Calculated properties

formula, space group, theory, result
monoclinic Li2BeSiO4, #7, r2SCAN+rVV10, "density-of-states mass of the electrons 0.57 mₑ; density-of-states mass of the holes 3.97 mₑ; electrons' least distance to the next band, among the states near their edge 2.49 eV; electron mass in the lightest direction 0.56 mₑ; electron mass in the heaviest direction 0.58 mₑ; distance from the electrons' edge to the other spin's 0.00 eV"
2H-CdI2, #164, r2SCAN+rVV10, "density-of-states mass of the electrons 1.93 mₑ; density-of-states mass of the holes 5.07 mₑ; electrons' least distance to the next band, among the states near their edge 2.52 eV; electron mass in the lightest direction 0.43 mₑ; electron mass in the heaviest direction 1.08 mₑ; distance from the electrons' edge to the other spin's 0.00 eV"
cubic Sr3CdS4, #215, DFT-r2SCAN, "density-of-states mass of the electrons 0.33 mₑ; density-of-states mass of the holes 26.14 mₑ; electrons' least distance to the next band, among the states near their edge 1.56 eV; electron mass in the lightest direction 0.34 mₑ; electron mass in the heaviest direction 0.34 mₑ; distance from the electrons' edge to the other spin's 0.00 eV"
rhombohedral BiScS3, #161, "r2SCAN+rVV10, without spin-orbit coupling, at 300 K", density-of-states mass of the electrons 4.37 mₑ; density-of-states mass of the holes 3.70 mₑ
monoclinic Li3Ni4SbO8, #12, r2SCAN+rVV10, "density-of-states mass of the electrons 2.56 mₑ; density-of-states mass of the holes 1.45 mₑ; electrons' least distance to the next band, among the states near their edge 0.62 eV; electron mass in the lightest direction 1.69 mₑ; electron mass in the heaviest direction 2.21 mₑ; distance from the electrons' edge to the other spin's 0.02 eV"
chalcopyrite BeSiAs2, I-42d, "r2SCAN, without spin-orbit coupling, at 300 K", density-of-states mass of the electrons 1.04 mₑ; density-of-states mass of the holes 0.97 mₑ
orthorhombic Ca2HfO4, #55, "a calculation of effective masses (r2SCAN on HSE06's structure, without spin-orbit coupling)", "density-of-states mass of the electrons 0.75 mₑ; density-of-states mass of the holes 3.53 mₑ; mean hole mass 2.79 mₑ; electrons' least distance to the next band, among the states near their edge 0.32 eV; electron mass in the lightest direction 0.46 mₑ; electron mass in the heaviest direction 1.22 mₑ"
orthorhombic Li2CdSiO4, #31, "a calculation of effective masses (r2SCAN on HSE06's structure, without spin-orbit coupling)", "density-of-states mass of the electrons 0.44 mₑ; density-of-states mass of the holes 7.09 mₑ; mean hole mass 2.77 mₑ; electrons' least distance to the next band, among the states near their edge 2.24 eV; electron mass in the lightest direction 0.38 mₑ; electron mass in the heaviest direction 0.51 mₑ"
PrCrO3, Pnma, r2SCAN+rVV10, "density-of-states mass of the electrons 2.50 mₑ; density-of-states mass of the holes 8.42 mₑ; electrons' least distance to the next band, among the states near their edge 0.00 eV; electron mass in the lightest direction 0.70 mₑ; electron mass in the heaviest direction 1.47 mₑ; distance from the electrons' edge to the other spin's 0.00 eV"
monoclinic ZnZrNb2O8, #3, r2SCAN+rVV10, "density-of-states mass of the electrons 4.81 mₑ; density-of-states mass of the holes 5.41 mₑ; electrons' least distance to the next band, among the states near their edge 0.09 eV; electron mass in the lightest direction 1.79 mₑ; electron mass in the heaviest direction 5.38 mₑ; distance from the electrons' edge to the other spin's 0.00 eV"
SrNdAlO4, I4mm, r2SCAN+rVV10, "density-of-states mass of the electrons 0.55 mₑ; density-of-states mass of the holes 3.38 mₑ; electrons' least distance to the next band, among the states near their edge 1.74 eV; electron mass in the lightest direction 0.49 mₑ; electron mass in the heaviest direction 0.73 mₑ; distance from the electrons' edge to the other spin's 0.00 eV"
α-La2S3, -, "a calculation of effective masses (r2SCAN on HSE06's structure, without spin-orbit coupling)", "density-of-states mass of the electrons 0.50 mₑ; density-of-states mass of the holes 2.21 mₑ; mean hole mass 1.12 mₑ; electrons' least distance to the next band, among the states near their edge 0.42 eV; electron mass in the lightest direction 0.49 mₑ; electron mass in the heaviest direction 0.52 mₑ"
trigonal NaNiIO6, #149, "r2SCAN+U+rVV10, without spin-orbit coupling, at 300 K", density-of-states mass of the electrons 6.22 mₑ; density-of-states mass of the holes 12.32 mₑ
CdBe2Se3, Fdd2, r2SCAN+rVV10, "density-of-states mass of the electrons 0.26 mₑ; density-of-states mass of the holes 1.08 mₑ; electrons' least distance to the next band, among the states near their edge 0.00 eV; electron mass in the lightest direction 0.22 mₑ; electron mass in the heaviest direction 0.30 mₑ; distance from the electrons' edge to the other spin's 0.00 eV"
triclinic Li10SiP2S12, #1, "a calculation of effective masses (r2SCAN on HSE06's structure, without spin-orbit coupling)", "density-of-states mass of the electrons 0.77 mₑ; density-of-states mass of the holes 9.19 mₑ; mean hole mass 13.40 mₑ; electrons' least distance to the next band, among the states near their edge 0.37 eV; electron mass in the lightest direction 0.72 mₑ; electron mass in the heaviest direction 1.00 mₑ"
monoclinic Ba2(O2)F2, #12, r2SCAN+rVV10, "density-of-states mass of the electrons 0.98 mₑ; density-of-states mass of the holes 12.77 mₑ; electrons' least distance to the next band, among the states near their edge 0.81 eV; electron mass in the lightest direction 0.72 mₑ; electron mass in the heaviest direction 1.79 mₑ; distance from the electrons' edge to the other spin's 0.00 eV"
rhombohedral TlBS2, #166, DFT-r2SCAN, "density-of-states mass of the electrons 1.94 mₑ; density-of-states mass of the holes 6.76 mₑ; electrons' least distance to the next band, among the states near their edge 0.40 eV; electron mass in the lightest direction 0.79 mₑ; electron mass in the heaviest direction 1.58 mₑ; distance from the electrons' edge to the other spin's 0.00 eV"
hexagonal CsCd(NO3)Cl2, #194, r2SCAN+rVV10, "density-of-states mass of the electrons 2.08 mₑ; density-of-states mass of the holes 23.40 mₑ; electrons' least distance to the next band, among the states near their edge 0.00 eV; electron mass in the lightest direction 1.66 mₑ; electron mass in the heaviest direction 4.68 mₑ; distance from the electrons' edge to the other spin's 0.00 eV"
tetragonal ordered Mg0.75Zn0.25S, #121, DFT-r2SCAN, "density-of-states mass of the electrons 0.27 mₑ; density-of-states mass of the holes 4.35 mₑ; electrons' least distance to the next band, among the states near their edge 0.34 eV; electron mass in the lightest direction 0.27 mₑ; electron mass in the heaviest direction 0.28 mₑ; distance from the electrons' edge to the other spin's 0.00 eV"
Cu2HgSiS4, Pmn21, "a calculation of effective masses (r2SCAN on HSE06+D3's structure, without spin-orbit coupling)", "density-of-states mass of the electrons 0.24 mₑ; density-of-states mass of the holes 1.34 mₑ; mean hole mass 1.11 mₑ; electrons' least distance to the next band, among the states near their edge 0.49 eV; electron mass in the lightest direction 0.19 mₑ; electron mass in the heaviest direction 0.37 mₑ"
tetragonal Sr2Cu2CoO2S2, #139, r2SCAN+rVV10, "density-of-states mass of the electrons 0.66 mₑ; density-of-states mass of the holes 8.33 mₑ; electrons' least distance to the next band, among the states near their edge 0.04 eV; electron mass in the lightest direction 0.68 mₑ; electron mass in the heaviest direction 1.11 mₑ; distance from the electrons' edge to the other spin's 0.00 eV"
cubic Cs2MgFe(CN)6, #225, "r2SCAN+rVV10, without spin-orbit coupling, at 300 K", density-of-states mass of the electrons 6.21 mₑ; density-of-states mass of the holes 12.68 mₑ
orthorhombic Au2SnO3, #19, DFT-r2SCAN, "density-of-states mass of the electrons 0.58 mₑ; density-of-states mass of the holes 2.88 mₑ; electrons' least distance to the next band, among the states near their edge 0.00 eV; electron mass in the lightest direction 0.22 mₑ; electron mass in the heaviest direction 0.59 mₑ; distance from the electrons' edge to the other spin's 0.00 eV"
orthorhombic LaPS, #62, "a calculation of effective masses (r2SCAN on HSE06's structure, without spin-orbit coupling)", "density-of-states mass of the electrons 0.36 mₑ; density-of-states mass of the holes 4.09 mₑ; mean hole mass 2.59 mₑ; electrons' least distance to the next band, among the states near their edge 0.40 eV; electron mass in the lightest direction 0.35 mₑ; electron mass in the heaviest direction 0.40 mₑ"